Simulation summary

r2SCAN with the gap of HSE06, with independent particles gives rhombohedral Ba₃NiO₄ in R3̄c a film's extinction coefficient k at 365 nm of 0.00 and a film's refractive index n at 365 nm of 2.08. r2SCAN, with independent particles predicts that rhombohedral Sr₂Au₆Zn₃ in R3̄c has a film's extinction coefficient k at 365 nm of 2.05 and a film's refractive index n at 365 nm of 1.26. r2SCAN, with independent particles gives half-Heusler MgPdSb in F-43m a film's extinction coefficient k at 365 nm of 2.09 and a film's refractive index n at 365 nm of 3.52. r2SCAN, with independent particles gives hexagonal InZr₄N₃ in P6₃/mmc a film's extinction coefficient k at 365 nm of 2.12 and a film's refractive index n at 365 nm of 1.61. r2SCAN with the gap of HSE06, with independent particles gives orthorhombic TlNi₃O₆ in Cmcm a film's extinction coefficient k at 365 nm of 1.40 and a film's refractive index n at 365 nm of 3.26. r2SCAN, with independent particles predicts that Ho4GaS3 in Pm-3m has a film's extinction coefficient k at 365 nm of 1.46 and a film's refractive index n at 365 nm of 1.86. r2SCAN, with independent particles gives trigonal Mg₃Fe₈Al in P3m1 a film's extinction coefficient k at 365 nm of 2.71 and a film's refractive index n at 365 nm of 1.72. r2SCAN, with independent particles gives hexagonal ThRu₃Si₂ in P6/mmm a film's extinction coefficient k at 365 nm of 2.61 and a film's refractive index n at 365 nm of 2.59.